DFT results

- 2H-CuO$_{2}$Y in P6$_{3}$/mmc, hexagonal, -4.5% biaxial strain in the (0001) plane: HSE06 atomic volume 14.4 Å³ per atom
- rhombohedral Cl$_{3}$Si in R-3, rhombohedral, -2.4% biaxial strain in the (0001) plane: optB88-vdW atomic volume 26.3 Å³ per atom
- monoclinic O$_{6}$PtY$_{2}$Zn in C2/m, monoclinic: HSE06 calculated lowest direct bandgap 3.608 eV, hole eff. mass (directional harmonic avg.) 1.593 m_0
- PtIr3Ge2 in P-6m2: r2SCAN mass per unit volume 17.37 g cm⁻³, mean NN distance 2.559 Å, a 4.252 Å, c-axis length 5.598 Å, d$_{avg}$ (Ir site to first-shell neighbours) 2.792 Å
- SiSe2 in P-3m1, -1% uniaxial strain along [11-20]: rev-vdW-DF2 (remark: doubtful: the gap is so narrow that the bands may be inverted) hole eff. mass (directional harmonic avg.) 0.356 m_0
- tetragonal FeHg in P4/mmm, tetragonal: LDA+SOC (remark: not the ground state) total magnetic moment per atom 0.00 Bohr magnetons per atom
- orthorhombic LaOS in Cmce, orthorhombic: vdW-DF E$_{f}$ -2.91 eV atom⁻¹
- monoclinic ordered Hf$_{2}$NiAs$_{0.75}$P$_{0.25}$ in Cm, monoclinic, -0.75% biaxial strain in the (001) plane: r2SCAN a 10.38 Å, unit cell dimension b 7.208 Å, c-axis length 7.630 Å, mass per unit volume 11.95 g cm⁻³, mean NN distance 2.499 Å, minimum distance from Ni to its nearest neighbors 2.300 Å